With LDA, we obtain for CrTiC₂ [R3̄m] (remark: doubtful: it includes the strain energy of another functional's geometry) an E_f of -0.45 eV atom⁻¹.
With optB88-vdW, we obtain for Ni₅PtCoMn [Pmmm] a D(E) averaged from about 0.2 eV below to about 0.2 eV above E_F of 1.306 states/eV per atom, a spin polarisation near the Fermi level of -42.06 % and a maximum atom-resolved spin moment of 3.273 μ_B.
With PW91, we obtain for WVO4 [I-4m2] (remark: doubtful: it includes the strain energy of another functional's geometry) an E_f of -2.12 eV atom⁻¹.
Calculations on Zn₃LuPAs₂ [P6̄m2] (+0.5% [0001] uniaxial strain) with LDA yield a strain energy of 0.284 meV/atom and a uniaxial tensile stress (negative in compression) of 0.858 GPa.